Computed values

Calculations on tetragonal FeO₃₂Sr₁₆V₇ (P4/mmm, tetragonal) with r2SCAN+U yield an average volume per atom of 13.3 Å3/atom.
Calculations on OsPt15Si8 (F-43m) with DFT-r2SCAN yield an average volume per atom of 15.3 Å3/atom.
With DFT-r2SCAN, we obtain for YNi4Pt (Cmmm) an average volume per atom of 14.2 Å3/atom.
Calculations on orthorhombic Al₆Tc (Cmcm, orthorhombic) with DFT-r2SCAN yield an average volume per atom of 15.9 Å3/atom.